First-principles data

r²SCAN gives CdZn$_{6}$Se$_{7}$ in R3m, No. 160 ((0001)-plane biaxial strain: +1.5%, cell clamped out of plane) a harmonic average of the effective mass of holes over crystal directions of 0.428 m0, an E$_{strain}$ of 4.692 meV/atom and a direction-averaged in-plane stress σ$_{ip}$ (positive for tension) of 2.060 GPa.
r²SCAN+D3(BJ) predicts that NbReSe$_{4}$ in Pm, No. 6 has a harmonic average of the effective mass of holes over crystal directions of 1.018 m0, a G$_{VRH}$ of 33.82 GPa, a Young's modulus (Voigt–Reuss–Hill average) of 82.98 GPa and a Poisson's ratio (Voigt–Reuss–Hill average) of 0.227.